Simulation summary

Task: estimate the r2SCAN result for the 197Au Mössbauer resonance in BaAu2Zn2 in I4/mmm.
Answer: quadrupole splitting (Au) -1.06 mm/s, field gradient Vzz (Au) -9.98 ×10²¹ V/m² and field gradient's asymmetry (Au) 0.00

Q: What does r2SCAN give for VCo7 in P-6m2?
A: The shear modulus is 97.1 GPa, the Young's modulus is 252 GPa and the universal anisotropy index is 0.21.